Simulation summary

Q: What does DFT-HSE06 give for La on Hf's site next to Zr on Hf's site in monoclinic HfO2 (space group P21/c) (charge +1, spin 1, about C1 symmetry, nucleus: Zr with 7 O at 2.05 to 2.20 Å, part of the defect, 2.05 Å from the atom with the most spin) (remark: the isotropic part is numerically unsure by about 3 MHz; the isotropic part lacks core polarization)?
A: The A(⁹¹Zr) principal value (smallest in magnitude) is 5.96 MHz, the ⁹¹Zr principal hyperfine coupling constant of intermediate magnitude is 7.01 MHz and the A(⁹¹Zr) principal value (largest in magnitude) is 7.11 MHz.

Task: estimate the ωB97X-D3(BJ) result for the transition state of the gas-phase ligand exchange TiH3F + SiH4 → TiH4 + SiH3F (singlet path).
Answer: imaginary frequency ν‡ (absolute value) 236 cm⁻¹, Ti–Si distance for the extra bond between the two reactants 2.91 Å, Mayer bond index of the additional Ti–Si bond joining the two reactants 0.22 and total Hirshfeld charge of the reactant 1 fragment -0.02 e

Q: What does DFT-r2SCAN give for interstitial H near the interface of amorphous SiO2 on β-Ga2O3(-201) (1.5 Å into the amorphous SiO2 from interface 2, bonded to 1 O at charge +1, bonded to 1 Ga at charge -1, Fermi level at the VBM of β-Ga2O3, against H2 molecules) (remark: one site in one model; the H stays a proton, with its electrons on the stack's own atoms; not checked against measurements)?
A: The defect formation energy E_f for q = 0 is 1.08 eV.

Task: estimate the DFT-r2SCAN result for a pair of substitutional manganese atoms on the Al sublattice of ruthenium monoaluminide (space group Pm-3m, No. 221) (CsCl type structure, 108-site supercell, 4.23 Å apart, on lattice sites 4.22 Å apart, sharing 2 host neighbours, antiparallel moments) (remark: not checked against measurements; the lone Mn would take another site where the host is poor in Ru).
Answer: binding energy (positive for attraction) -0.004 eV

Q: What does RPBE//rev-vdW-DF2 give for the reaction Pt(MeCp)* + O* → Pt* + cyclo[C(CH3)(O)CHCHCHCH]* on Pt(111) (remark: the saddle is only one stage's, and another may be higher; the barrier may be too low, as DFT didn't follow the whole path; DFT didn't follow the whole path)?
A: The transition-state energy relative to the separately adsorbed reactants is 1.96 eV.

Task: estimate the PBEsol (partly with r2SCAN force constants) + T-matrix and Boltzmann transport result for a substitutional gold impurity at the germanium site (AuGe) in zinc blende Ge0.5Si0.5 (ordered model, charge +1, no free-carrier scattering) (remark: the same calculation in r2SCAN missed its lab check on dopants that give free carriers; rough, as it's largely extrapolated to long waves; rough, as its electronic state depends on the k-points; the real, disordered material conducts heat much less well; the force constants are rough).
Answer: phononic thermal conductivity at 300 K with 1 × 10²¹ defects per cubic centimetre 5.51 W/mK

Task: estimate the transition-state theory with Eckart tunneling on ωB97M-V//ωB97X-D3(BJ) result for the vapor-phase conversion of AlH2(CH3) and SiH4 into AlH3 and SiH3CH3 by exchange of ligands (remark: not checked against measurements).
Answer: log10 of the ratio of reaction rate to collision rate at 100 °C in the high-pressure limit -17.9, log10 of the ratio of reaction rate to collision rate at 200 °C in the high-pressure limit -15.0, log10 of the ratio of reaction rate to collision rate at 300 °C in the high-pressure limit -13.1 and log10 of the ratio of reaction rate to collision rate at 400 °C in the high-pressure limit -11.8

Task: estimate the r2SCAN with a full core hole result for an O atom (neighbours Ga at 1.83 Å (which has 4 O), Zn at 2.02 Å (4 O), In at 2.09 Å (5 O); 2.58 Å from the defect) at an O vacancy (charge +2; the missing O was bonded to 2 In, 1 Ga and 1 Zn; nearest metals Zn at 2.2 Å, Ga at 2.3 Å, In at 2.5 Å, In at 2.5 Å and Ga at 3.2 Å) in amorphous In-Ga-Zn oxide (In:Ga:Zn = 4:1:1) (1 eV broadening, energy scale calibrated to ZnO's measured peak) (remark: such values missed their lab check; a learned potential made the glass; includes a lasting rearrangement of the glass).
Answer: photon energy at which the O K-edge absorption cross section first reaches 0.25 Mb 531.83 eV, centroid energy of the O K-edge absorption spectrum between 528 and 548 eV 538.23 eV, position of the 1st of 2 absorption peaks at the O K edge 537.2 eV and O K-edge absorption peak energy (2nd of 2 peaks) 546.3 eV

Task: estimate the rev-vdW-DF2 result for the reaction N2H4* → 2 NH2* on Ru(10-15) precovered with 2.4 Me-amd per nm² (1.69 nm² cell, Me-amd: N,N'-dimethylacetamidinate) (remark: not checked against measurements).
Answer: reaction energy at infinite separation of the adsorbed species -2.03 eV

Task: estimate the DFT-HSE06 result for a substitutional gold impurity at the antimony site (AuSb) in antimonselite (diantimony triselenide) (on the 4c site with 6 Se neighbours at a mean 2.95 Å).
Answer: q_min (lowest stable charge state) -2 e

Q: What does rev-vdW-DF2//r2SCAN+rVV10 give for the reaction Si-H* + Pt(acac)2 → Si-Pt(acac)* + Hacac (ligand exchange on a hydrogen-ended surface) on Si(100)-(2×1):H (one H per dimer atom) (1.18 nm² cell) (remark: not checked against measurements; a higher saddle may lie on the way; crowded by its periodic images)?
A: The barrier height ΔE‡ referenced to the adsorbed reactant state is 1.09 eV, the transition state energy ETS referenced to the non-interacting reactants is 0.30 eV, the reverse reaction barrier, measured from an intermediate is 1.46 eV and the overall ΔE‡ including the desorption step (greatest rise from any state to any that follows it) is 1.09 eV.

Q: What does DD-r2SCAN give for a zinc–vacancy defect pair (ZnGa–VAs) in cubic gallium monoarsenide (net spin 1 μB at charge +1 and 0 μB at charge 0, in a metastable form at charge 0) (remark: one charge is never the lowest (negative U); such values missed their lab check)?
A: The vertical emission energy for radiative electron capture at charge state +1 is 0.50 eV and the vertical photoionization energy for hole emission from charge state +1 is 0.84 eV.

Task: estimate the LAK on r2SCAN geometries result for an O atom (bonded to 1 Ga and 2 Zn; 3.54 Å from the defect) at an O vacancy (charge 0; the missing O was bonded to 1 Ga and 2 Zn; nearest metals Zn at 1.6 Å, Zn at 1.6 Å, Ga at 1.6 Å, Zn at 3.2 Å and Zn at 3.4 Å) in amorphous Ga-Zn mixed oxide with a molar Ga-to-Zn ratio of 1:5 (remark: such values missed their lab check; a learned potential made the glass).
Answer: ¹⁷O QCC (C_Q) 3.97 MHz

Task: estimate the DFT-r2SCAN result for an interfacial N dangling bond backed by three Ga, with H added, in HfO2/GaN(0001) (1.3 Å into the GaN from interface 2, the N face, (000-1), of GaN against HfO2) (remark: one site in one model; this method missed its lab check).
Answer: relaxed N-H bond length, charge 0 1.017 Å, harmonic N-H stretch frequency at charge 0 3473 cm⁻¹, anharmonic nitrogen-hydrogen stretching wavenumber, charge 0 3322 cm⁻¹, harmonic N-D stretching-mode wavenumber in the 0 charge state 2538 cm⁻¹ and anharmonic N-deuterium stretching vibrational frequency in the 0 charge state 2457 cm⁻¹

Q: What does DFT-HSE06 give for N vacancy close to the GaN(0001)/Al2SiO5 interface (0.8 Å into the GaN from interface 2, the N face, (000-1), of GaN against Al2SiO5, at a site bonded to 3 Ga + 1 Si) (remark: one site in one model; one charge is only metastable; this method missed its lab check)?
A: The thermodynamic charge-state transition energy (-1/-2) from the valence band top of GaN is 4.21 eV, the (-1/-2) charge transition level below the CBM of GaN is -1.00 eV, the -1/-2 CTL referenced to the VBM of amorphous Al2SiO5 is 5.16 eV and the E_CBM(a-Al2SiO5) − ε(-1/-2) is 0.55 eV.

Task: estimate the r2SCAN+rVV10 result for the reaction Ge-O + CH3OH → Ge-OCH3 + H-O of one molecule with one Ge-O bond in amorphous GeO2 (at one 1.76 Å bond picked as typical, with the attacked Ge bonded to 4 O, and the leaving O to 2 Ge at an angle of 116° to the bond) (remark: a learned potential made the glass; the highest of 2 saddles; a higher saddle may lie on the way).
Answer: change in zero-point energy from the isolated gas molecule and empty glass to the transition state -0.02 eV

Task: estimate the r2SCAN+rVV10 result for polar orthorhombic (Pca21) Hf0.5Zr0.5O2 (clamped to the polar phase's (011) plane at -1% biaxial strain, in its own lowest orientation, one quasi-random Hf16Zr16O64 cell) (remark: not checked against measurements).
Answer: energy relative to the polar orthorhombic Pca2_1 film 0.0 meV per formula unit

Q: What does DFT-r2SCAN give for a Zn atom (bonded to 4 O at 1.96 to 2.09 Å) in amorphous In-Zn mixed oxide with a molar In-to-Zn ratio of 1:3 (defect-free, quenched sample 5) (remark: such values missed their lab check; a learned potential made the glass)?
A: The ⁶⁷Zn quadrupole coupling constant (C_Q) is 18.5 MHz and the η (EFG) is 0.36.

Q: What does transition-state theory on HSE06-D3(BJ)//r2SCAN+rVV10 with a ωB97M-V cluster correction give for the reaction SiH3* → SiH2* + H* (decomposition of an adsorbed fragment; the group's H moves to a surface C atom that is two bonds from its site) at two neighbouring top atoms (C-SiH3 and bare C) on otherwise H-terminated diamond(111) (0.88 nm² cell) (remark: r2SCAN+rVV10 missed its lab check on barriers)?
A: The log10 of the first-order rate constant for barrier crossing in 1/s at 700 °C is 9.7, the log10 of the first-order rate constant for barrier crossing in 1/s at 900 °C is 10.2 and the log10 of the first-order rate constant for barrier crossing in 1/s at 1100 °C is 10.6.

Q: What does DFT-HSE06 give for interstitial O near the interface of amorphous Al2O3 on amorphous InGa3Zn2O8 (5.4 Å into the amorphous Al2O3 from interface 1, bonded to 1 Al + 1 O at charge 0, bonded to 3 Al at charge -2, Fermi level at the VBM of amorphous InGa3Zn2O8, against O2 molecules) (remark: one site in one model; not checked against measurements)?
A: The defect formation energy E_f for q = 0 is 0.96 eV, the defect formation energy E_f for q = -1 is 3.63 eV and the defect formation energy E_f for q = -2 is 4.92 eV.

Q: What does DFT-r2SCAN give for a Ga atom (bonded to 4 O; 2.96 Å from the defect) at an O vacancy with one H 2.4 Å away (charge -1; as H on metal; the missing O was bonded to 1 In, 1 Ga and 2 Zn; the metals nearest to the vacant site are Zn at 1.5 Å, Zn at 1.6 Å, In at 2.0 Å, Ga at 3.0 Å and Ga at 3.6 Å) in amorphous indium gallium zinc oxide with an atomic ratio of In:Ga:Zn = 1:1:2 (remark: such values missed their lab check; a learned potential made the glass; it may ionize in a larger cell; metals trap two of the electrons, and in HSE06 such forms are almost never as stable as charge +1; includes a lasting rearrangement of the glass)?
A: The gallium-71 quadrupolar coupling C_Q is 32.4 MHz and the η (EFG) is 0.20.

Task: estimate the HSE06 on r2SCAN geometries result for a Ga atom (bonded to 4 O; 2.34 Å from the defect) at interstitial H (charge -1; as H on metal; nearest metals In at 1.8 Å, Zn at 1.9 Å, Ga at 2.3 Å, In at 2.6 Å and In at 3.5 Å) in amorphous indium gallium zinc oxide with an atomic ratio of In:Ga:Zn = 2:3:1 (remark: such values missed their lab check; a learned potential made the glass; usually not the lowest form at this charge; includes a lasting rearrangement of the glass).
Answer: gallium-71 quadrupolar coupling C_Q 19.9 MHz

Q: What does r2SCAN+rVV10 give for an MFM capacitor at V = 0 (film: Pca21 Hf0.5Zr0.5O2 (111), both electrodes: Ru (0001)) (6 cation planes thick, ordered alloy, hcp Ru strained to fit the film, abrupt single-domain model, polarization counted from cubic fluorite, with In in place of all the outermost cations and 1/2 O removed for each outermost cation at its top interface, polarized toward the top interface) (remark: the same calculation in HSE06 missed its lab check)?
A: The Schottky barrier for electrons ΦBn (P away from the contact) is 1.88 eV, the electron Schottky barrier height with polarization pointing toward the interface is 2.90 eV, the hole injection barrier at the electrode from which the polarization points away is 2.69 eV and the p-type SBH (polarization into the interface) is 1.66 eV.

Task: estimate the ωB97X-D3(BJ) result for the gas-phase protolysis NiH(tmeda)Cl + H2 → NiH2(tmeda) + HCl (tmeda: tetramethylethylenediamine) (remark: a ground state's spin is unsure).
Answer: entropy change of the reaction at 298 K and 1 bar 4.3 J/(mol K) and ZPE contribution to the enthalpy of reaction 9.1 kJ/mol

Task: estimate the r2SCAN+rVV10//rev-vdW-DF2 result for CH3CH2OH* dissociation to CH2CH2OH* + H* on Cl/Ir(111) with 7.8 Cl atoms/nm² (1.03 nm² cell) (remark: the same calculation in rev-vdW-DF2 missed its lab check on clean surfaces' barriers; the layer rearranges into a higher form than its reference, and a lower one may exist; the barrier may be too high, as the path starts above the reactants' lowest state; the search may have missed a lower arrangement of the layer).
Answer: activation energy from the adsorbed reactant 1.36 eV and activation barrier for the back reaction starting from separately adsorbed products 0.36 eV

Q: What does optB88-vdW//rev-vdW-DF2 give for Al(N(CH3)2)2(EtCp) adsorbed on Al-terminated Ni2Al3(10-11) (remark: the same calculation in rev-vdW-DF2 missed its lab check; an adsorbate's ring lies on the surface, and has nearly left its metal)?
A: The surface binding energy of the adsorbate, Eb (negative if bound) is -3.48 eV and the formation energy (reference phases: Al(s), CH4(g), NH3(g), H2(g)) is 6.51 eV.

Task: estimate the DFT-r2SCAN result for an added Sn atom in TiN (space group Fm-3m) (having taken the site of one N, which it pushed off).
Answer: Sn Bader charge -0.77 e, Sn magnetic moment 0 Bohr magnetons, relaxation volume 31.6 Å^3, d_min(Sn-Ti) 2.40 Å and d_min(Sn-N) 2.82 Å

Task: estimate the DD-PBE0 on HSE06 geometries result for a substitutional rhenium impurity at the gallium site (ReGa) in indium gallium zinc oxide (space group P2/m, No. 10) (Ga and Zn ordered in rows, charge +1, spin 3/2, about C1 symmetry, nucleus: In with 6 O at 2.14 to 2.24 Å, 3.64 Å from the atom with the most spin).
Answer: NQCC of ¹¹⁵In 155 MHz and atomic spin population (Voronoi partitioning) 0.005 electrons

Q: What does r2SCAN ΔSCF give for a chlorine–hydrogen defect pair (Cl_O–H_i) in cuprite (red copper oxide) (charge 0, atom: Cu with 1 O at 1.96 Å, 1 Cl at 2.19 Å and 2 Cu at 2.41 to 2.52 Å, part of the defect) (remark: such values missed their lab check, which had only other elements)?
A: The Cu 2p core-level binding energy shift from the defect-free crystal is -0.14 eV, the Cu 2p initial-state CLS vs. defect-free bulk is -0.58 eV and the final-state contribution to the Cu 2p core-level shift relative to the perfect crystal is 0.44 eV.

Task: estimate the rev-vdW-DF2 result for the reaction AlH* → Al* + H* on Al-terminated D023-ZrAl3(110) (remark: this method missed its lab check).
Answer: activation energy from the adsorbed reactant 0.38 eV

Task: estimate the ωB97M-V/SMD//B3LYP-D4 result for the transition state in the aqueous oxidation of the Ge-H bond of Ge(SiH3)3-H (a cluster model of SiGe) by H2O2 with HF (3 further explicit waters, etchant at 1 mol/L, its parts already together, one-step oxidation; at this point: Ge-O forms, H-O forms, Ge-H breaks, O-O breaks and H transfer) (remark: probably too high, as this functional overestimates saddles with a long O-O bond).
Answer: WBI(Ge–H_leaving) 0.65, IAO net charge q(Ge) of the central atom -0.08 e, net atomic charge of the leaving H from IAO population analysis 0.04 e and Wiberg bond index of the forming Ge–O bond 0.12

Q: What does HISS give for N on O's site next to interstitial Li in α-quartz SiO2 (space group P3221) (net spin 1 μB at charge -1 and 0 μB at charge -2, in a metastable form at charge -1) (remark: one charge is never the lowest (negative U); the pair isn't bound at some charges; this method missed its lab check)?
A: The (1-/2-) defect level above the top of the valence band is 7.70 eV and the (1-/2-) defect level below the bottom of the conduction band is 1.27 eV.